DFT results

According to PBEsol, randomly placed interstitial B atoms in Ir (space group Fm-3m) (12.0 per 100 lattice sites) has a DOS at EF of 0.99 states/(eV atom).

At the PBEsol level, N on O's site in wurtzite BeO (space group P63mc) (charge -1) shows an on-site spring constant k_min of nitrogen in the most compliant direction of 28.1 eV/Å², an intermediate principal value of the onsite force-constant tensor Φii of the nitrogen atom of 29.2 eV/Å² and an on-site spring constant k_max of nitrogen in the direction of greatest stiffness of 29.2 eV/Å².

According to r2SCAN, hcp Ru(10-11) substrate with a thin melt-and-quench SiO2 coating (layer of 40 atoms per nm², mean of 2 samples, cut with its top layer 0.34 Å above the next, 105 Å² surface cell) (remark: not checked against measurements; a learned potential made the layer) has a fraction of reflected electrons with conserved in-plane wavevector of 0.40 and a probability of electron reflection into another band of 0.63.

At the r2SCAN+rVV10 level, the band of the symmetric C-H stretch of CH3 bonded to C (one mode per cell) at the reacting site after the step O-H* + Si(nPr)(OMe)3 → O-Si(nPr)(OMe)2* + MeOH on α-cristobalite SiO2(101) with 4.9 single silanols per nm² (1.6 nm² cell) (remark: the product may have lower forms) shows an avg. bond length (stretching bonds) of 1.095 Å and a Cartesian interatomic force constant along the bond of 29.4 eV/Å².

According to RPBE, an isolated Cu adatom on Cu(111) biaxially stretched by 1.5% (remark: the same calculation in r2SCAN+rVV10 missed its lab check on metal adatoms) has an adsorption energy relative to the free atom (negative = bound) of -2.317 eV.

According to r2SCAN, a freestanding 0.43-nm-thick (100)-oriented thin film of Mo3Si (trimolybdenum silicide) (space group Pm-3n, cubic) (3 atomic layers, both faces Mo/Si-terminated, 300 K, current along the more conductive in-plane <100> axis) (remark: not checked against measurements; magnetic here, unlike the bulk, perhaps spuriously) has a ballistic conductance per unit width G/W of 5.10 G₀/nm, a G_ballistic/A of 0.923 ×10¹⁵ S/m², a (G_bal/A)/(G_bal/A)_bulk of 1.12, a conductivity relative to bulk at the same constant relaxation time of 0.935 and a majority-spin ballistic conductance fraction G_maj/(G_maj + G_min) of 43 %.

According to rev-vdW-DF2, the reaction SiH2Cl* → SiHCl* + H* on Si-terminated tetragonal WSi2(112) has a Si-H bond length in the transition state (breaking bond) of 1.62 Å, a modulus of the imaginary harmonic frequency of the transition structure on a rigid slab of 72 cm⁻¹, a q_Bader(ads) at the TS of -0.21 e and a ZPE correction to Ea,fwd of -0.06 eV.

According to r2SCAN, wurtzite AlN with Gd on 16.7% of the cation sites ((0001) film at -2% biaxial strain, one quasi-random Al40Gd8N48 cell, single domain) (remark: not checked against measurements) has an e33 of 1.14 C/m², an e31 of -0.73 C/m², an e15 of -0.55 C/m² and a piezoelectric stress constant e31,f of a clamped thin film of -1.14 C/m².

At the HSE06 level, V_O + 2 H near the a-Al2O3/a-InGaZn4O7 interface (0.7 Å into the amorphous Al2O3 from interface 1) (remark: one site in one model; a metastable level; this method missed its lab check) shows a +1/0 CTL referenced to the VBM of amorphous InGaZn4O7 of 0.29 eV.

According to DD-PBE0 on r2SCAN+rVV10 geometries, perovskite-phase SrSnO3 ((111) film at 0% biaxial strain, space group Pnma) (remark: not checked against measurements) has a theoretical VBM–CBM gap of 4.14 eV.

According to r2SCAN+rVV10, the reaction O-H* + MoOCl4 → O-MoOCl3* + HCl on H/O/TiN(111) with a full O layer on the next-layer N sites and an H:O ratio of 1:3, H sitting on O (0.93 nm² cell) has a dTS(H–Cl) of the bond formed in the reaction of 1.30 Å, a dTS(Mo–O) of the bond formed in the reaction of 2.37 Å, a dTS(O–H) of the bond cleaved in the reaction of 2.03 Å, a dTS(Mo–Cl) of the bond cleaved in the reaction of 3.26 Å, a lower bound on ν_imag of the transition state of 31 cm⁻¹ and a ZPE correction to the transition-state energy, relative to the separated reactants of -0.11 eV.

According to PBEsol ΔSCF on r2SCAN+rVV10 geometries, a C atom (bonded to 2 H, C and S) of intact adsorbed EtSH on Ru(0001) with one hcp-bound O atom per four top-layer Ru atoms (2×2 periodicity) (coverage 0.99 per nm²) (remark: its lab check passed, but had no case like this) has a C 1s core-electron binding energy (CEBE) from EF on a scale anchored to one measured line of 284.88 eV.

According to PBE0-D3(BJ)//ωB97X-D3(BJ), MoHCl3⁺ formation from gas-phase MoH2Cl3 (e⁻ + MoH2Cl3 → MoHCl3⁺ + H + 2e⁻) (remark: not checked against measurements) has a thermodynamic threshold energy at 0 K of 10.73 eV.

At the ωB97M-V//r2SCAN+rVV10 level, an inhibitor layer of phenylphosphonic acid (bound by PhPO3H2 + OH* → PC6H5O3* + H* + H2O) on amorphous HfO2 surface with an OH density of 6.7 nm⁻² (1.19 nm² cell) (remark: r2SCAN+rVV10 missed its lab check on layers' densities and losses; one patch of a glass that a learned potential made; the first product reacted further) shows a ΔE per molecule added, θ = 0 → 0.8 nm⁻² of -1.96 eV, a ΔE per molecule added, θ = 0.8 → 1.7 nm⁻² of -2.06 eV, a ΔE per molecule added, θ = 1.7 → 2.5 nm⁻² of -2.28 eV, a ΔE per molecule added, θ = 2.5 → 3.3 nm⁻² of -1.17 eV and a ΔE per molecule added, θ = 3.3 → 4.2 nm⁻² of -0.14 eV.

According to a collision-limit estimate on r2SCAN-D4//PBE0-D3(BJ), the gas-phase reaction TaFCl4 → TaFCl3 + Cl (remark: not checked against measurements) has a log10(k∞,max/s⁻¹) at 200 °C of -24.6, a log10(k∞,max/s⁻¹) at 300 °C of -17.2 and a log10(k∞,max/s⁻¹) at 400 °C of -12.0.

At the HSE06 on r2SCAN geometries level, an O atom (bonded to 1 In and 2 Ga; 2.97 Å from the defect) at an O vacancy holding one H (charge +1; as H on metal; the missing O was bonded to 1 In, 1 Ga and 2 Zn; nearest metals Zn at 1.7 Å, Zn at 1.9 Å, Ga at 2.2 Å, In at 2.5 Å and Zn at 3.1 Å) in underdense amorphous InGaZnO4 of density 4.75 g/cm³ (remark: such values missed their lab check; a learned potential made the glass) shows a NQCC C_Q for ¹⁷O of 6.46 MHz.

At the r2SCAN+rVV10 level, one CO2 molecule in amorphous H12Si108 (a-Si:H, 10 at.% H) (at one cell's bottleneck, in a ring of 16 Si atoms, centred 1.52 Å from the nearest atom of the undisturbed glass, closest contact C to H 1.97 Å, at the transition state) (remark: a learned potential made the glass; for the intact gas, which may also react with the glass) shows a largest harmonic wavenumber of the guest species with the host immobilized of 2370 cm⁻¹, a 2nd highest harmonic normal-mode frequency of the gas species with the glass network fixed of 1330 cm⁻¹, a 3rd largest harmonic wavenumber of the guest species with the host immobilized of 570 cm⁻¹, a 4th highest harmonic vibrational wavenumber of the guest in the rigid glass of 490 cm⁻¹, a 5th highest harmonic vibrational wavenumber of the guest in the rigid glass of 290 cm⁻¹ and a 6th highest harmonic vibrational wavenumber of the guest in the rigid glass of 200 cm⁻¹.

According to r2SCAN+rVV10, TiI4 adsorbed on hydroxylated anatase TiO2(001), with 4.7 terminal OH per nm² (coverage 0.78 per nm², intact) (remark: the real surface's reconstruction is left out) has a surface distortion energy of 2.78 eV, an E(adsorbate in adsorbed geometry) − E(relaxed free adsorbate) of 3.15 eV, an interaction energy of the strained adsorbate and surface in the distortion/interaction analysis of -6.78 eV, a nonlocal vdW term of the adsorption energy of -0.75 eV, a ΔZPE_ads of 0.02 eV and a highest adsorbate harmonic frequency of 336 cm⁻¹.

At the PBEsol + Boltzmann transport with a constant mean free path level, Rh2Sb (space group Pnma) (r2SCAN structure, axes b < a < c) (remark: not checked against measurements) shows a transverse Lorentz-force magnetoresistance Δρ/ρ (mean over three axes, B × MFP = 100 T nm) of 1.8 %, a transverse Lorentz-force magnetoresistance Δρ/ρ (mean over three axes, B × MFP = 1000 T nm) of 52 %, a longitudinal orbital MR (three-axis average, field × mean free path = 100 T nm) of 0.75 % and a longitudinal orbital MR (three-axis average, field × mean free path = 1000 T nm) of 14 %.

According to LAK with a full core hole on r2SCAN geometries, the O atom (of those within 4 Å) whose 1s level changes most at an O vacancy (charge 0) in amorphous InGaZnO_x (In/Ga/Zn molar ratio 1/3/6) (remark: such values missed their lab check; a learned potential made the glass; some sites may ionize in a larger cell; some sites include a lasting rearrangement of the glass) has a site-averaged O K-edge onset shift ΔE_onset (17 sites, relative to the same atom in the defect-free cell) of -0.32 eV, a minimum signed shift among 17 sites of the O K-edge NEXAFS onset from that of the same atom in the defect-free cell of -0.90 eV, a chemical shift of the O K absorption edge onset relative to the same atom with no defect (top of the range over 17 sites) of 0.39 eV, a 1σ width of the distribution of O K-edge absorption onset shifts over 17 sites of 0.31 eV, an O K-edge onset shift relative to the same atom without the defect, averaged over the 3 sites bonded to 2 Ga and 1 Zn of -0.27 eV and an O K-edge onset shift relative to the same atom without the defect, averaged over the 6 sites bonded to 1 Ga and 3 Zn of -0.39 eV.

According to ωB97M-V//ωB97X-D3(BJ), the gas-phase dissociative electron attachment e⁻ + Ti(allyl)Cl3 → TiCl3⁻ + allyl (remark: not checked against measurements) has a thermodynamic threshold energy at 0 K of -0.54 eV.

At the r2SCAN-D4//ωB97X-D3(BJ) level, gas-phase LaH2(NH2) fragmentation yielding LaH2 and NH2 (remark: not checked against measurements) shows a bond dissociation energy at 0 K of 3.97 eV.

According to a collision-limit estimate on PBE0-D3(BJ) with Lindemann falloff, the gas-phase reaction cyclo[C(O)CH2CHCHCHCHCHCH] → cyclo[C(O)CHCHCHCHCHCHCH] + H (remark: not checked against measurements; a species has a lower, rearranged form) has an upper bound on the rate constant as log10(k/s⁻¹), 300 °C, 100 Pa N2 of -14.7.

At the RPBE level, silicon dangling bond with two Si neighbors and one O neighbor, near the interface of a HfO2/SiO2 bilayer on Si(001) (0.5 Å into the Si from interface 4, the lower (001) face of Si against SiO2, total charge 0, reaction: Si-H + H2S → Si-SH + H2) (remark: one path at one site in one model; the products have a lower arrangement; not checked against measurements) shows a back-reaction barrier, Eb,rev of 1.07 eV and a total-energy change from initial to final state of 0.42 eV.

At the scalar-relativistic ωB97M-V level, a neutral K atom interacting with a neutral Sc atom in vacuum (lowest electronic state found, head-on collision, by centre-of-mass energy) (remark: not checked against measurements) shows a r_min(E = 1000 eV) of 0.477 Å and a r_min(E = 3000 eV) of 0.3119 Å.

According to r2SCAN, the O–O complex (O_i–O_i) in cubic yttrium(III) oxide (charge -2, atom: Y with 7 O at 2.16 to 2.48 Å, 2.2 Å from the defect) has a ground-state Bader charge of Y of 2.20 e and a shift in the QTAIM atomic charge of Y from its value in the defect-free crystal of 0.00 e.

According to r2SCAN ΔSCF on r2SCAN+rVV10 geometries, an Al atom (in C2H6Al; bonded to 2 C, and to 2 Ru of the surface) of reacted AlHMe2 (split into C2H6Al (on Ru) and H (on Ru)) on bare RuAl(110) (coverage 1.00 per nm²) (remark: its lab check passed, but had no case like this; other products may be lower) has an EB(Al 2p3/2) − EB(substrate Al 2p3/2) of 1.02 eV, an initial-state component of the Al 2p3/2 binding energy shift with respect to the substrate line of 0.82 eV and a final-state contribution to the Al 2p3/2 core-level shift relative to the substrate peak of 0.20 eV.

According to optB88-vdW on rev-vdW-DF2 geometries, an ordered monolayer of the sulfonic acid C12H26O3S (R-SO3H → RSO3* + ½ H2, R = dodecyl) on bare Co(0001) (3.81 molecules per nm², 1 per cell) (remark: not checked against measurements; noisy by about 0.05 eV) has a work function Φ of the uncoated substrate of 5.23 eV.

At the DD-PBE0 on HSE06 geometries level, a nitrogen–silicon divacancy (V_N–V_Si) in β-trisilicon tetranitride (space group P63/m, hexagonal) (charge +1, spin 1, on the N site with 3 Si at a mean 1.73 Å, about C1 symmetry, nucleus: Si with 4 N at 1.70 to 1.75 Å, 1.7 Å from the atom with the most spin) (remark: the isotropic part lacks core polarization) shows a ²⁹Si Fermi contact term of 13.8 MHz and an A_dip(²⁹Si) (A∥ = A_iso + 2A_dip) of -0.94 MHz.

At the PW6B95-D3(BJ)//ωB97X-D3(BJ) level, gas-phase protolytic ligand exchange between TaCl5 and (CH3)2NNH2 forming Ta(CH3N(CH3)NH)Cl4 and HCl (remark: the same calculation in ωB97M-V missed its lab check on transition metals' reaction enthalpies) shows an enthalpy of reaction at 298 K of -26.6 kJ/mol.

According to rev-vdW-DF2//r2SCAN+rVV10, the reaction 1/2 Cl2(g) → Cl(surface) on 2D MoS2 (one monolayer thick) after uptake of 2.9 Cl atoms per nm² (1.40 nm² cell) (remark: not checked against measurements; a rebuilt layer, which a real surface needn't reach; this coverage is unstable against its neighbours, or a lower structure was missed) has an avg. reaction energy, zero to current coverage of 0.53 eV.

According to r2SCAN, an O atom (neighbours Ga at 1.86 Å (which has 5 O), Ga at 1.94 Å (5 O), Zn at 1.99 Å (5 O), Zn at 2.16 Å (5 O); 2.51 Å from the defect) at interstitial H (charge 0; as H on metal; nearest metals Zn at 1.7 Å, Zn at 2.4 Å, Ga at 2.6 Å, Zn at 2.9 Å and Ga at 3.0 Å) in non-crystalline Ga-Zn oxide of metal composition Ga:Zn = 1:1 (remark: a learned potential made the glass; this form is never the stable one in HSE06) has a site-projected s spin magnetisation (PAW sphere) of 0.004 electrons and a p spin population ρp inside the atom's PAW sphere of 0.084 electrons.